{"compound": "InBi", "space_group": "P4/nmm", "method": "r2SCAN+rVV10", "shear modulus [GPa]": 17, "Young modulus [GPa]": 44}
{"compound": "K3Cu5Se5", "space_group": "Cmcm", "method": "r2SCAN+rVV10", "shear modulus [GPa]": 13, "Young modulus [GPa]": 35}
{"compound": "AlSi2C2N", "space_group": "R3m", "method": "r2SCAN", "shear modulus [GPa]": 170, "Young modulus [GPa]": 406}
{"compound": "Ba2SbO4", "space_group": "I4/mmm", "method": "PBEsol", "shear modulus [GPa]": 49, "Young modulus [GPa]": 128}
{"compound": "CaMg(O2)2", "space_group": "R-3", "method": "r2SCAN+rVV10", "shear modulus [GPa]": 52, "Young modulus [GPa]": 135}
{"compound": "Re2Al", "space_group": "I4/mmm", "method": "r2SCAN", "shear modulus [GPa]": 154, "Young modulus [GPa]": 389}
{"compound": "Fe7Si6", "space_group": "R-3", "method": "r2SCAN", "shear modulus [GPa]": 153, "Young modulus [GPa]": 387}
{"compound": "In(SeO3)Cl", "space_group": "Pnma", "method": "r2SCAN+rVV10", "shear modulus [GPa]": 28, "Young modulus [GPa]": 69}